Calculated properties

r2SCAN+rVV10 run on hexagonal Sr2NiCu [P6_3/mmc, #194] finished: calculated density = 4.20 g/cc, signed distance to the hull of all other phases (positive above) = 24 meV atom⁻¹, energy of cohesion = 3.24 eV atom⁻¹, N(EF) = 0.80 per eV per atom
r2SCAN meta-GGA run on tetragonal CaTe3 [P-42_1m, #113] finished: calculated density = 5.49 g/cc, signed distance to the hull of all other phases (positive above) = 188 meV atom⁻¹, energy of cohesion = 3.00 eV atom⁻¹
r2SCAN meta-GGA run on wurtzite GaP [P63mc] finished: calculated density = 4.13 g/cc, signed distance to the hull of all other phases (positive above) = 10 meV atom⁻¹, energy of cohesion = 3.63 eV atom⁻¹; vs experiment: GaP (F-43m): density 4.133 g/cm³ (single crystal), cohesive energy 167 kcal/mol (atomization energy per formula unit)
r2SCAN meta-GGA run on rhombohedral Y6TeO12 [R-3, #148] finished: calculated density = 5.49 g/cc, signed distance to the hull of all other phases (positive above) = -42 meV atom⁻¹, energy of cohesion = 6.62 eV atom⁻¹
optB86b-vdW run on monoclinic GeAs [C2/m] finished: calculated density = 5.23 g/cc, signed distance to the hull of all other phases (positive above) = -10 meV atom⁻¹; vs experiment: density 5.37 g/cm³ (SiAs type, directly measured density)
r2SCAN meta-GGA run on CaRhGa6 [P4/mmm] finished: calculated density = 6.31 g/cc, signed distance to the hull of all other phases (positive above) = 13 meV atom⁻¹, energy of cohesion = 3.54 eV atom⁻¹, N(EF) = 0.29 per eV per atom
r2SCAN+rVV10 run on orthorhombic Au2O(SeO3)2 [Pcca, #54], without spin polarization finished: calculated density = 6.31 g/cc, energy of cohesion = 3.45 eV atom⁻¹
r2SCAN meta-GGA run on orthorhombic Nb4SiC2 [Cmcm, #63] finished: calculated density = 7.37 g/cc, signed distance to the hull of all other phases (positive above) = 53 meV atom⁻¹, energy of cohesion = 7.18 eV atom⁻¹, N(EF) = 0.36 per eV per atom
r2SCAN+rVV10 run on CuAu-ordered CuInS2 [P-4m2] finished: calculated density = 4.81 g/cc, signed distance to the hull of all other phases (positive above) = -32 meV atom⁻¹, energy of cohesion = 3.87 eV atom⁻¹; vs experiment: CuInS2 (chalcopyrite, I-42d): density 4.75 g/cm³
r2SCAN meta-GGA run on orthorhombic HfGe [Pnma, #62] finished: calculated density = 11.49 g/cc, energy of cohesion = 5.81 eV atom⁻¹, N(EF) = 0.169 per eV per atom
r2SCAN meta-GGA run on orthorhombic Yb3B5O12 [Pmna, #53] finished: calculated density = 6.97 g/cc, signed distance to the hull of all other phases (positive above) = 0 meV atom⁻¹, energy of cohesion = 6.55 eV atom⁻¹
r2SCAN meta-GGA run on trigonal K2VS2F [P-3m1, #164] finished: calculated density = 2.92 g/cc, signed distance to the hull of all other phases (positive above) = 34 meV atom⁻¹, energy of cohesion = 4.05 eV atom⁻¹
r2SCAN meta-GGA run on CoNbO4 [C2/m] finished: calculated density = 5.10 g/cc, signed distance to the hull of all other phases (positive above) = 38 meV atom⁻¹, energy of cohesion = 5.95 eV atom⁻¹
r2SCAN meta-GGA run on triclinic ScMoO4 [P-1, #2], without spin polarization finished: calculated density = 4.95 g/cc, energy of cohesion = 6.31 eV atom⁻¹
r2SCAN+rVV10 run on trigonal TlAlS [P31m, #157] finished: calculated density = 6.22 g/cc, signed distance to the hull of all other phases (positive above) = 255 meV atom⁻¹, energy of cohesion = 3.50 eV atom⁻¹, N(EF) = 0.27 per eV per atom
DFT (PBEsol) run on Ni2Ir [Cmcm] finished: calculated density = 14.72 g/cc, signed distance to the hull of all other phases (positive above) = 37 meV atom⁻¹, N(EF) = 1.39 per eV per atom
r2SCAN meta-GGA run on Hf4ZrN5 [R-3m] finished: calculated density = 12.42 g/cc, energy of cohesion = 7.40 eV atom⁻¹, N(EF) = 0.314 per eV per atom
r2SCAN meta-GGA run on orthorhombic NaHgPO4 [Cmcm, #63] finished: calculated density = 5.95 g/cc, signed distance to the hull of all other phases (positive above) = -29 meV atom⁻¹, energy of cohesion = 4.22 eV atom⁻¹
r2SCAN+U run on delafossite CuFeO2 [R-3m, #166] finished: calculated density = 5.48 g/cc, signed distance to the hull of all other phases (positive above) = 7 meV atom⁻¹; vs experiment: density 5.41 g/cm³ (delafossite)
r2SCAN meta-GGA run on rhombohedral ordered ScSe0.5S0.5 [R3m, #160] finished: calculated density = 4.39 g/cc, signed distance to the hull of all other phases (positive above) = 39 meV atom⁻¹, energy of cohesion = 5.36 eV atom⁻¹, N(EF) = 0.14 per eV per atom
r2SCAN meta-GGA run on monoclinic Ca2ZnGe [P2_1/m, #11] finished: calculated density = 3.64 g/cc, signed distance to the hull of all other phases (positive above) = 31 meV atom⁻¹, energy of cohesion = 2.95 eV atom⁻¹, N(EF) = 0.06 per eV per atom
r2SCAN meta-GGA run on tetragonal Mg2Zr [I4/mmm, #139], without spin polarization finished: calculated density = 3.49 g/cc, energy of cohesion = 3.03 eV atom⁻¹, N(EF) = 0.754 per eV per atom
r2SCAN+rVV10 run on orthorhombic La4AuTe3 [Cmmm, #65] finished: calculated density = 7.15 g/cc, signed distance to the hull of all other phases (positive above) = 23 meV atom⁻¹, energy of cohesion = 5.11 eV atom⁻¹, N(EF) = 0.71 per eV per atom
r2SCAN meta-GGA run on cubic Ni2Zn3Ge [Fd-3m, #227] finished: calculated density = 8.25 g/cc, signed distance to the hull of all other phases (positive above) = 13 meV atom⁻¹, energy of cohesion = 3.14 eV atom⁻¹, N(EF) = 0.32 per eV per atom; vs experiment: density 7.96 g/cm³ (Ni2SiZn3 type, X-ray density, X-ray diffraction)